DFT results

Co3Fe6Ni2Pt in P4/mmm, zinc-for-iron substitution (site 2 of 3), Zn doping level: 16.7% / TM / electronic DOS in a window of about ±0.4 eV centered on the Fermi energy: 0.830 states/eV per atom / electron spin polarization in an energy window around E_F: -64.59 % / net spin magnetisation per cell: 20.73 μB / largest atomic spin magnetic moment: 2.921 μB
orthorhombic Cu2GeSe3 / LDA / electronic DOS in a window of about ±0.2 eV centered on the Fermi energy: 0.152 states/eV per atom
Mg3Rh2Sc3 in P-62m, neutral scandium vacancy, cell size N_atoms = 24 / r2SCAN+SOC / electronic DOS in a window of about ±0.4 eV centered on the Fermi energy: 0.668 states/eV per atom
(001) GeMnSc surface in I4/mmm, 20.1-Å-thick slab / PBEsol+DMFT / maximum long-time d-shell magnetic moment in the paramagnetic phase: 2.044 μB / largest instantaneous d-electron local moment: 2.712 μB
(110) Pd5Te surface in C2/m, 9.2-Å-thick slab / r²SCAN / work function: 4.87 eV
Cl6Cs2FeLi in Fm-3m / MS-PBEl (remark: not the ground state; doubtful: it includes the strain energy of another functional's geometry) / formation energy per atom: -1.50 eV per atom
scheelite-type BaWO4 in I41/a / HSE12s / calculated maximum gap around the Fermi energy: 6.730 eV / calculated E_gap (HOMO-LUMO): 6.730 eV
N4Nb2TaV in P-6m2, neutral antisite tantalum on the vanadium sublattice, cell size N_atoms = 32 / r2SCAN+rVV10 / electronic DOS in a window of about ±0.4 eV centered on the Fermi energy: 0.123 states/eV per atom
Ag5Al7 in P2/m, neutral silver vacancy (next to 6 Ag and 6 Al), Al-rich limit, 24-atom supercell / MACE-MPA-0 (machine-learned potential) / defect formation enthalpy ΔH_f: 0.44 eV
LiNbO2 in P63/mmc, Ni substituting for Li, 1 in 8 / HSE06 (remark: doubtful) / calculated maximum gap around the Fermi energy: 1.574 eV
AlGa4InSb6 in P2, phosphorus-for-antimony substitution (next to 1 Al, 2 Ga and 1 In), 1 out of 24 / HSE06 (remark: doubtful: it includes the strain energy of another functional's geometry) / substitution energy: -0.23 eV
PtSe in P42/m / sX-LDA / calculated band gap: 0.60 eV